Calculated properties

Formula & Symmetry & Case & Method & Relative change in the (110) interplanar spacing [%] \\
\hline
tetragonal ordered Ge$_{0.5}$Si$_{0.5}$O$_2$ & I$\bar{4}$ & -1.2% biaxial strain in the (110) plane & r²SCAN & 0.599 \\
α-MoB & - & -2.4% biaxial strain in the (110) plane & LDA & 1.371 \\
tetragonal NbP & I4$_1$md & -1.5% biaxial strain in the (110) plane & GGA-PBEsol & 0.692 \\
tetragonal TiTaNbCo$_9$ & P4mm & +1.5% biaxial strain in the (110) plane & GGA-PBEsol & -0.898 \\